Calculated properties

Task: estimate the transition-state theory on r2SCAN+rVV10 result for F/graphene (one F atom, pristine free-standing sheet) (remark: not checked against measurements; bonds of the sheet break open; the atom probably desorbs more easily than it passes; rough, by a factor of ten or more; no tunnelling).
Answer: log10 of the rate constant in s⁻¹ for crossing the barrier through the sheet from the landing site at 25 °C -144.7, log10 of the attempt frequency in s⁻¹ for penetrating the sheet from the landing site, 25 °C 12.2, log10 of the rate constant in s⁻¹ for crossing the barrier through the sheet from the landing site at 400 °C -57.1 and log10 of the attempt frequency in s⁻¹ for penetrating the sheet from the landing site, 400 °C 12.4

Task: estimate the transition-state theory on rev-vdW-DF2 on r2SCAN+rVV10 geometries result for one P atom on free-standing monolayer 1H-MoS2 with two S vacancies, one in each face and as close as they can be (remark: not checked against measurements; bonds of the sheet break open; only between two bound sites, not for getting free; leaving the opening costs more; rough, by a factor of ten or more; no tunnelling).
Answer: log10 of the rate constant in s⁻¹ for crossing the barrier through the sheet from the landing site at 25 °C -23.5 and log10 of the rate constant in s⁻¹ for crossing the barrier through the sheet from the landing site at 400 °C -3.3

Task: estimate the transition-state theory on r2SCAN+rVV10 result for one Cl atom on freestanding h-BN monolayer with a V_B defect having its 3 rim sites occupied by substitutional O (remark: not checked against measurements; bonds of the sheet break open; the atom probably desorbs more easily than it passes; rough, by a factor of ten or more; no tunnelling).
Answer: log10 of the rate constant in s⁻¹ for crossing the barrier through the sheet from the landing site at 25 °C -48.0, log10 of the attempt frequency in s⁻¹ for penetrating the sheet from the landing site, 25 °C 10.7, log10 of the rate constant in s⁻¹ for crossing the barrier through the sheet from the landing site at 400 °C -15.2 and log10 of the attempt frequency in s⁻¹ for penetrating the sheet from the landing site, 400 °C 10.8

Q: What does transition-state theory on HSE06-D3(BJ) on r2SCAN+rVV10 geometries give for one Si atom on a free-standing trigonal-prismatic (1H) MoS2 monolayer with one missing S in each face at the closest possible spacing (remark: not checked against measurements; bonds of the sheet break open; only between two bound sites, not for getting free; assumes that the spin changes freely; rough, by a factor of ten or more; no tunnelling)?
A: The log10 of the rate constant in s⁻¹ for crossing the barrier through the sheet from the landing site at 25 °C is -27.5 and the log10 of the rate constant in s⁻¹ for crossing the barrier through the sheet from the landing site at 400 °C is -5.0.

Task: estimate the transition-state theory on HSE06-D3(BJ) on r2SCAN+rVV10 geometries result for one Cl atom on free-standing graphene with a 21.8° tilt boundary of pentagons and heptagons (remark: not checked against measurements; bonds of the sheet break open; a lower site may be missing; the atom probably desorbs more easily than it passes; rough, by a factor of ten or more; no tunnelling).
Answer: log10 of the rate constant in s⁻¹ for crossing the barrier through the sheet from the landing site at 25 °C -135.2 and log10 of the rate constant in s⁻¹ for crossing the barrier through the sheet from the landing site at 400 °C -53.5

Q: What does transition-state theory on r2SCAN+rVV10 give for one H atom on a free-standing trigonal-prismatic (1H) WSe2 monolayer with one missing Se in each face at the closest possible spacing (remark: not checked against measurements; only between two bound sites, not for getting free; rough, by a factor of ten or more; no tunnelling)?
A: The log10 of the rate constant in s⁻¹ for crossing the barrier through the sheet from the landing site at 25 °C is 3.7, the log10 of the attempt frequency in s⁻¹ for penetrating the sheet from the landing site, 25 °C is 12.2, the log10 of the rate constant in s⁻¹ for crossing the barrier through the sheet from the landing site at 400 °C is 9.0 and the log10 of the attempt frequency in s⁻¹ for penetrating the sheet from the landing site, 400 °C is 12.7.

Q: What does transition-state theory on r2SCAN+rVV10 give for one Ne atom on suspended graphene containing a double vacancy with its 4 rim C atoms replaced by N (remark: not checked against measurements; rough, by a factor of ten or more; no tunnelling)?
A: The log10 of the permeation rate per pore in s⁻¹ from the gas at 1 bar and 25 °C is -47.0, the log10(prefactor/s⁻¹) for single-pore barrier crossing from the gas (p = 1 bar, T = 25 °C) is 5.4, the log10 of the permeation rate per pore in s⁻¹ from the gas at 1 bar and 400 °C is -17.5 and the log10(prefactor/s⁻¹) for single-pore barrier crossing from the gas (p = 1 bar, T = 400 °C) is 5.7.